gaseous NbF4(NCO), name: tetrafluoro(isocyanato)niobium by ωB97M-V//ωB97X-D3(BJ) -> Nb 4d contribution to the orbital occupied by the extra electron at the optimized anion geometry 68 %, F 2p contribution to the orbital occupied by the extra electron at the optimized anion geometry 15 %, excess-electron MO fraction outside the free atoms' occupied AO shells (optimized anion) 8 %, r_rms (added-electron orbital, anion at its optimized geometry) 1.6 angstrom
gaseous Nb(NMe2)4, name: tetrakis(dimethylamido)niobium by ωB97M-V//ωB97X-D3(BJ) (remark: a ground state's spin is unsure; the ion is at best metastable) -> Nb 4d contribution to the orbital occupied by the extra electron at the optimized anion geometry 82 %, Nb 5s contribution to the orbital occupied by the extra electron at the optimized anion geometry 10 %, C 2p contribution to the orbital occupied by the extra electron at the optimized anion geometry 4 %, r_rms (added-electron orbital, anion at its optimized geometry) 1.8 angstrom